formula, space group, system, method, remark, formation energy [eV]
LaRbS2, #166, "V_{S}[0] defect, 28-atom cell, from the pure elements", DFT-r2SCAN, doubtful: it includes the strain energy of another functional's geometry, 5.32
As2CoMnNa2, #115, "V_{Co}[0] defect, 24-atom cell, from the pure elements", PET-OMat-S (machine-learned potential), -, 0.75